First-principles data

CSe2 [Pbcn], at 6 GPa; r2SCAN+D4; V/N 21.3 Å3/atom
tetragonal ordered Hf₀.₅Ti₀.₅Ag₅ [I4/mmm, #139], uniaxial [001] strain of -1%; r2SCAN; V/N 17.5 Å3/atom
tetragonal Pt₃AgCd₂ [P4/mmm, #123]; GAM; V/N 17.8 Å3/atom
tetragonal Zr₃Ir₂Cu [P4/mmm, #123]; r2SCAN; V/N 17.7 Å3/atom